| formula | system | method | remark | result |
|---|---|---|---|---|
| Be incorporated on Ge or Si sites at the boundary between the Si0.75Ge0.25 layer and the underlying Si(110) | 1.19·10¹⁴ at./cm² | DFT (r2SCAN) | the alloy is an ordered stand-in | energy with respect to the main interfacial site when replacing Si in the silicon interior 0.27 eV; energy change on moving the impurity from the main interface site to a lattice site in the fifth silicon atomic layer 0.27 eV; relative energy (Si site in the 3rd Si atomic layer vs. main interface site) 0.25 eV; energy on the substitutional site in the first atomic layer of Si relative to the main interface site 0.09 eV; energy on the Ge site in the first atomic layer of Si0.75Ge0.25 relative to the main interface site 0.08 eV; energy on the Si site in the first atomic layer of Si0.75Ge0.25 relative to the main interface site 0.04 eV |
| Pm-3m CuAu3(111) on P-3m1 Hf2N2S(0001) | - | r2SCAN+rVV10 | - | minimum interfacial distance 2.12 Å; interface dipole barrier 0.79 eV |
| rhombohedral LiPb(10-11)/tetragonal Ba2ZrS4(001) | - | r2SCAN+rVV10 | - | minimum interfacial distance 2.40 Å; interface dipole barrier -0.03 eV |
| hexagonal WC(11-20)/rhombohedral Ga2O3(0001) | - | r2SCAN+rVV10 | - | minimum interfacial distance 2.06 Å; interface dipole barrier 0.30 eV |
| LuSi on Si(110), with segregated Ir | - | DFT (r2SCAN) | - | interfacial energy 0.37 J m⁻² |
| MgSTe (12.5% Te)/InP heterojunction, coherently strained to (110)-oriented InP | - | HSE06 + SOC | this method failed a lab check: barrier for electrons | conduction band offset of the second layer with respect to the first layer -0.757 eV |
| cubic MgAg(100)/rhombohedral MgTiO3(01-12) stack | - | r2SCAN+rVV10 with HSE06 band edges | this method failed a lab check: a barrier's change between two metals on one substrate | electron injection barrier 0.62 eV; hole injection barrier 4.65 eV |
| a-Sn0.7Zr0.3O2 deposited on Si | - | DFT (r2SCAN) | a learned potential made the glass; this method failed its lab check | density of the dielectric 5.851 g/cm^3; electronic dielectric constant of the gate insulator 4.097 |
| amorphous Er0.6Si0.4O1.7 on GaN | - | dielectric-dependent PBE0 | a learned potential made the glass; 4f levels left out | theoretical electronic band gap of the insulating layer 6.850 eV |
| Ru(0001)/X1 oxyorthosilicate-structured La2SiO5(−101) | - | r2SCAN+rVV10 with HSE06 band edges | - | electron injection barrier 2.80 eV |
| hexagonal Ta2GaC(0001)/tetragonal PrOBr(001) | - | r2SCAN+rVV10 | this method failed a lab check: work of separation | work per unit area to separate the interface into two free surfaces 0.59 J m⁻² |
| orthorhombic FeAl6(001)/hexagonal MoTe2(0001) | - | r2SCAN+rVV10 | this method failed a lab check: work of separation | work per unit area to separate the interface into two free surfaces 0.57 J m⁻² |